r²SCAN on r²SCAN+rVV10 geometries gives a Ta atom (bonded to 5 N, and to 2 Ru of the surface) of intact adsorbed Ta(NMe2)5 on Ru(0001) (clean surface) (adsorbed at a surface density of 0.99 × 10¹⁴ per cm²) (remark: at best metastable, as a reacted form is lower) a net Bader charge of the tantalum atom in the ground state of 2.29 e, a Bader atomic charge q(Ta) in the core-hole final state, hole charge counted of 1.82 e and a gain in QTAIM electron population of the adsorbate due to the core hole (exaggerates the charge transfer) of 1.12.
r²SCAN on r²SCAN+rVV10 geometries predicts that a Ta atom (in Cl4Ta; bonded to 4 Cl, and to 2 Ru and 2 Al of the surface) of reacted TaCl5 (split into Cl4Ta (on Al and Ru) and Cl (on Al and Ru)) on clean RuAl(110) (adsorbed at a surface density of 1.00 × 10¹⁴ per cm²) (remark: other products may be lower) has a net Bader charge of the tantalum atom in the ground state of 1.88 e, a Bader atomic charge q(Ta) in the core-hole final state, hole charge counted of 1.36 e and a gain in QTAIM electron population of the adsorbate due to the core hole (exaggerates the charge transfer) of 1.28.
r²SCAN on r²SCAN+rVV10 geometries gives a Ta atom (bonded to 5 F, and to Rh of the surface) of intact adsorbed TaF5 on Rh(111) (clean surface) (adsorbed at a surface density of 1.01 × 10¹⁴ per cm²) a net Bader charge of the tantalum atom in the ground state of 2.93 e, a Bader atomic charge q(Ta) in the core-hole final state, hole charge counted of 2.62 e and a gain in QTAIM electron population of the adsorbate due to the core hole (exaggerates the charge transfer) of 1.01.
r²SCAN on r²SCAN+rVV10 geometries gives a Ta atom (bonded to 5 F, and to O of the surface) of intact adsorbed TaF5 on hydroxylated α-cristobalite SiO2(101) (single silanols, 4.9 OH/nm²) (adsorbed at a surface density of 0.61 × 10¹⁴ per cm²) a net Bader charge of the tantalum atom in the ground state of 3.14 e.
r²SCAN on r²SCAN+rVV10 geometries predicts that a surface Ta atom (bonded to 10 Ta, and to O of the adsorbate; 0.1 Å above the adsorbate-free surface's top heavy atom; one of 2 alike) beside intact adsorbed MeOH on Ta(110) (clean surface) (adsorbed at a surface density of 0.81 × 10¹⁴ per cm²) (remark: at best metastable, as a reacted form is lower) has a net Bader charge of the tantalum atom in the ground state of 0.06 e and a Bader atomic charge q(Ta) in the core-hole final state, hole charge counted of -0.64 e.
r²SCAN+rVV10 gives one Ta adatom on free-standing monolayer 1H-MoS2 carrying a columnar O double substitution of S (adatom at its binding site) a QTAIM charge of Ta of 1.45 e, a m_Hirshfeld(Ta) of 0.61 μ_B, a net spin magnetization of 1 μ_B, a distance of closest approach between Ta and O atoms of 1.84 Å, a distance of closest approach between Ta and S atoms of 2.40 Å and a distance of closest approach between Ta and Mo atoms of 2.52 Å.
r²SCAN on r²SCAN+rVV10 geometries gives a surface Ta atom (bonded to 5 N, and to Cl of the adsorbate; 0.6 Å below the adsorbate-free surface's top heavy atom; one of 4 alike) beside reacted SiCl4 (split into Si (on N) and 4 × Cl (on Ta)) on TaN(100) (cubic, clean, distorted) (adsorbed at a surface density of 0.65 × 10¹⁴ per cm²) (remark: the thin slab distorts; the surface is metastable, as it has a lower form; other products may be lower) a net Bader charge of the tantalum atom in the ground state of 1.84 e, a Bader atomic charge q(Ta) in the core-hole final state, hole charge counted of 1.32 e and a max–min spread in initial-state Ta 4f7/2 chemical shifts among like atoms of 0.09 eV.
DFT (r2SCAN) gives vacancy-mediated migration of Ta in nickel monoaluminide (NiAl) in #221 (Ni-site substitutional–vacancy pair, vacancy also on the Ni site) a tantalum Bader net charge in the minimum-energy state of -1.48 e, a Ta magnetic moment in the lowest-energy configuration of 0.65 μ_B, a defect-induced volume change upon relaxation, lowest-energy state of 9.3 Å3, a nearest tantalum-aluminum separation in the lowest-energy state of 2.60 Å and a nearest tantalum-nickel separation in the lowest-energy state of 2.84 Å.
DFT (r2SCAN) predicts that Ta migration by the interstitial mechanism in ZrN in Fm-3m has a net Bader charge of the Ta atom in the transition state of 1.20 e, a μ(Ta) at the transition state of 0.0 μ_B, a transition-state relaxation volume of 27.3 Å3, a shortest Ta-N interatomic distance at the saddle point of 1.89 Å and a shortest Ta-Zr interatomic distance at the saddle point of 2.40 Å.
DFT (r2SCAN) gives tantalum trialuminide (TaAl3) in #139 (Al3Ti-type structure) a Bader charge of Ta (on the site beside 12 Al) of -1.48 e and a Bader charge of Al (on the site beside 4 Ta and 8 Al) of 0.58 e.
r²SCAN on r²SCAN+rVV10 geometries gives a Ta atom (bonded to 5 Cl, and to Si of the surface) of intact adsorbed TaCl5 on bare Si(100) in the p(2×2) buckled-dimer reconstruction (adsorbed at a surface density of 0.85 × 10¹⁴ per cm²) (remark: partly dissociated, with a bond stretched by over 18%; at best metastable, as a reacted form is lower; less sure, as electrons probably drifted into a level that the hole pulls down) a Bader atomic charge q(Ta) in the core-hole final state, hole charge counted of 1.66 e and a gain in QTAIM electron population of the adsorbate due to the core hole (exaggerates the charge transfer) of 0.94.
DFT (r2SCAN) predicts that interstitial Ta in monoclinic HfO2 in P21/c (charge +1, atom: Ta with 7 O at 2.08 to 2.40 Å and 3 Hf at 2.57 to 2.83 Å, part of the defect) has a net Bader charge on Ta in the ground state of 1.54 e.
DFT (r2SCAN) gives a Ta atom (bonded to 6 N at 2.15 to 2.23 Å and 1 Ta at 2.73 Å; 2.3 Å into the electrode from the electrode's outer plane) in a stack of amorphous SiO2 film with TaN(001) top and bottom electrodes and 4.0 × 10¹⁴ cm⁻² of extra oxygen (remark: one small model of the interface) a ground-state net Bader charge on the tantalum atom of 1.84 e.
DFT (r2SCAN) predicts that Ta on Sn's site next to a vacancy of Sn in rutile SnO2 in P42/mnm (charge -3, atom: Ta with 6 O at 1.83 to 2.15 Å, part of the defect) has a net Bader charge on Ta in the ground state of 2.90 e.
DFT (r2SCAN) gives Ta on Ti's site in TiSi2 in Fddd a q_Bader(Ta) of 0.87 e, a magnetic moment on the Ta atom of 0.0 μ_B, a relaxation volume of 1.2 Å3, a shortest tantalum-silicon distance of 2.58 Å and a shortest tantalum-titanium distance of 3.19 Å.
DFT (r2SCAN) predicts that Ta substituting for Mo at the (110) stacking fault in moly disilicide (MoSi2) in #139 (1/4[1-11] translation across the fault plane) has a Bader charge of Ta at the site nearest the fault plane of 0.79 e, a nearest-neighbor distance of Ta on the site nearest the fault plane of 2.587 Å, a net atomic charge of Ta from Bader analysis, far from the fault of 0.78 e, a dNN(Ta) far from the fault of 2.615 Å and a relaxation volume far from the fault of 3.2 Å3.
DFT (r2SCAN) predicts that Ta at the W position in tungsten silicide (WSi2) in #139 has a q_Bader(Ta) of 0.80 e, a magnetic moment on the Ta atom of 0.0 μ_B, a relaxation volume of 2.8 Å3, a shortest tantalum-silicon distance of 2.61 Å and a shortest tantalum-tungsten distance of 3.23 Å.
DFT (r2SCAN) gives Ta_i in amorphous Ta4N (initially placed in the largest voids and relaxed, averaged over sites) (remark: a learned potential made the glass) a net atomic charge of Ta at its resting site from Bader analysis of 0.32 e, a volume assigned to tantalum at rest by Bader partitioning of the charge density of 16.9 Å3, a magnetic moment of Ta at its equilibrium site of 0.0 μ_B and a shortest Ta–X distance (X = any atom), relaxed geometry of 2.32 Å.
DFT (r2SCAN) predicts that a Ta atom (bonded to 5 O at 1.80 to 1.99 Å; 5.1 Å into the amorphous Ta2O5 from the electrode's outer plane) in a stack of amorphous Ta2O5 film with TiN(001) top and bottom electrodes and 5.2 × 10¹⁴ cm⁻² of extra oxygen (remark: one small model of the interface) has a ground-state net Bader charge on the tantalum atom of 2.98 e.
r²SCAN on r²SCAN+rVV10 geometries gives a Ta atom (bonded to 5 Cl, and to 2 Mo of the surface) of intact adsorbed TaCl5 on Mo(110) (clean surface) (adsorbed at a surface density of 0.89 × 10¹⁴ per cm²) (remark: at best metastable, as a reacted form is lower) a net Bader charge of the tantalum atom in the ground state of 1.72 e, a Bader atomic charge q(Ta) in the core-hole final state, hole charge counted of 1.19 e and a gain in QTAIM electron population of the adsorbate due to the core hole (exaggerates the charge transfer) of 1.33.
rev-vdW-DF2 predicts that single Ta atom on freestanding pristine monolayer NbS2 in the 1H phase (adatom at its binding site) has a QTAIM charge of Ta of 1.28 e, a m_Hirshfeld(Ta) of 0.00 μ_B, a net spin magnetization of 0 μ_B, a distance of closest approach between Ta and S atoms of 2.27 Å and a distance of closest approach between Ta and Nb atoms of 2.96 Å.
r²SCAN on r²SCAN+rVV10 geometries predicts that a Ta atom (bonded to 5 Cl, and to O of the surface) of intact adsorbed TaCl5 on hydroxylated α-Al2O3(0001) slab carrying 15.3 bridging OH groups per square nanometer of surface (adsorbed at a surface density of 0.73 × 10¹⁴ per cm²) (remark: a bond of the surface opens) has a net Bader charge of the tantalum atom in the ground state of 2.63 e.
DFT (r2SCAN) gives Ta_i in amorphous Ta50C25N25 (initially placed in the largest voids and relaxed, averaged over sites) (remark: a learned potential made the glass) a net atomic charge of Ta at its resting site from Bader analysis of 1.41 e, a volume assigned to tantalum at rest by Bader partitioning of the charge density of 12.8 Å3, a magnetic moment of Ta at its equilibrium site of 0.0 μ_B and a shortest Ta–X distance (X = any atom), relaxed geometry of 2.14 Å.
r²SCAN+rVV10 predicts that one Ta atom on free-standing monolayer 1H-MoTe2 with one Te vacancy in the upper face (where it lands from above) has a QTAIM charge of Ta of 0.72 e, a m_Hirshfeld(Ta) of 0.07 μ_B, a net spin magnetization of 1 μ_B and a distance of closest approach between Ta and Mo atoms of 2.55 Å.